Ru2Ni [P-62m]
functional: PET-OMat-S (machine-learned potential)
enthalpy of formation: 0.11 eV/atom

VSnS3Se [P3m1]
functional: LDA
remark: doubtful: it includes the strain energy of another functional's geometry
enthalpy of formation: -0.57 eV/atom